Simulation summary

crystal	symmetry	method	result
Mg-Ag compound Mg$_{5}$Ag$_{2}$	No. 15	r2SCAN	first-neighbor distance r(Mg–Ag) 2.81 Å
RaAm(CO$_{3}$)$_{2}$F	No. 166	r2SCAN	first-neighbor distance r(C–O) 1.28 Å; first-neighbor distance r(Am–F) 2.34 Å; first-neighbor distance r(Ra–O) 2.91 Å
sodium palladium fluoride (Na$_{2}$PdF$_{5}$)	No. 12	r2SCAN	first-neighbor distance r(Pd–F) 1.94 Å; first-neighbor distance r(Na–F) 2.22 Å
Ni$_{2}$SbTe	No. 57	r2SCAN	NN Ni–Ni separation 2.60 Å; first-neighbor distance r(Ni–Sb) 2.60 Å; first-neighbor distance r(Ni–Te) 2.61 Å
Ce-Co-Ni compound Ce$_{2}$CoNi$_{2}$	No. 12	r2SCAN	NN Ni–Ni separation 2.37 Å; first-neighbor distance r(Ce–Ni) 2.39 Å; first-neighbor distance r(Ce–Co) 2.40 Å
indium vanadium oxide (InVO$_{2}$)	No. 12	r²SCAN+U	first-neighbor distance r(V–O) 2.01 Å; first-neighbor distance r(In–O) 2.25 Å
CaHI$_{2}$	No. 12	r²SCAN+rVV10	NN H–H separation 0.74 Å; first-neighbor distance r(H–I) 3.04 Å; first-neighbor distance r(Ca–I) 3.13 Å
AlAsO$_{4}$	No. 20	r2SCAN	first-neighbor distance r(As–O) 1.67 Å; first-neighbor distance r(Al–O) 1.75 Å
AuPd₃Te₆	#146	r²SCAN+rVV10	first-neighbor distance r(Pd–Te) 2.70 Å; first-neighbor distance r(Au–Te) 2.77 Å
Ra$_{2}$Lu(BO$_{3}$)$_{2}$Cl	No. 11	r2SCAN	first-neighbor distance r(B–O) 1.36 Å; first-neighbor distance r(Lu–O) 2.21 Å; first-neighbor distance r(Ra–O) 2.72 Å; first-neighbor distance r(Ra–Cl) 3.19 Å
LaIrGe	P213	r2SCAN	first-neighbor distance r(Ir–Ge) 2.40 Å; first-neighbor distance r(La–Ir) 3.11 Å
LiGeBS$_{4}$	No. 82	r2SCAN	first-neighbor distance r(B–S) 1.93 Å; first-neighbor distance r(Ge–S) 2.24 Å; first-neighbor distance r(Li–S) 2.43 Å
potassium zinc cobalt fluoride (K$_{2}$ZnCoF$_{6}$)	No. 225	r²SCAN+U	first-neighbor distance r(Zn–F) 2.02 Å; first-neighbor distance r(Co–F) 2.04 Å; first-neighbor distance r(K–F) 2.87 Å
Mn-Ru compound Mn$_{3}$Ru	No. 71	r2SCAN	NN Mn–Mn separation 2.58 Å; first-neighbor distance r(Mn–Ru) 2.63 Å
cesium beryllium plutonium fluoride (CsBe$_{2}$PuF$_{8}$)	No. 5	r²SCAN+U	first-neighbor distance r(Be–F) 1.48 Å; first-neighbor distance r(Pu–F) 2.31 Å; first-neighbor distance r(Cs–F) 3.06 Å
KNa2UBr6	R3	r²SCAN+U	first-neighbor distance r(Na–Br) 2.92 Å; first-neighbor distance r(U–Br) 2.94 Å; first-neighbor distance r(K–Br) 3.21 Å